Computed values

## rock-salt cadmium monoxide, at 8 GPa
BLYP results
electronic DOS in a window of about ±0.2 eV centered on the Fermi energy: 0.034 states/eV per atom

## beta-MgPd3 in Pm-3m
AM05 results
electronic DOS in a window of about ±0.2 eV centered on the Fermi energy: 1.002 states/eV per atom

## SnGe in F-43m, +1.6% biaxial strain in the (001) plane
r2SCAN meta-GGA results
electronic DOS in a window of about ±0.2 eV centered on the Fermi energy: 0.019 states/eV per atom
strain energy: 3.855 meV per atom
half-trace of the in-plane stress tensor (compression negative): 1.410 GPa

## fluorite-type CoSi2 in Fm-3m
GGA-PBEsol results
electronic DOS in a window of about ±0.2 eV centered on the Fermi energy: 0.339 states/eV per atom
average Fermi velocity: 7.517 10⁵ m/s
free-carrier plasma energy averaged over all directions: 6.447 eV
directionally averaged resistivity–mean free path product: 9.221 10⁻¹⁶ Ω m²
measured: plasma energy = 5.8 eV (optical)

## LiMg in P-6m2
r2SCAN meta-GGA results
electronic DOS in a window of about ±0.2 eV centered on the Fermi energy: 0.447 states/eV per atom

## L12 trinickel silicide
GGA-PBE results
remark: doubtful
electronic DOS in a window of about ±0.2 eV centered on the Fermi energy: 0.473 states/eV per atom

## BaSn in Cmcm
GGA-PBEsol results
electronic DOS in a window of about ±0.2 eV centered on the Fermi energy: 0.433 states/eV per atom
average Fermi velocity: 2.972 10⁵ m/s
arithmetic mean of the Voigt and Reuss shear moduli: 16.41 GPa
Young's modulus (Voigt–Reuss–Hill average): 41.96 GPa
isotropic Poisson ratio (VRH): 0.278
polycrystalline longitudinal elastic wave velocity vl: 3.092 km/s

## TaMoN in P3m1
WC results
electronic DOS in a window of about ±0.2 eV centered on the Fermi energy: 0.606 states/eV per atom
average Fermi velocity: 5.623 10⁵ m/s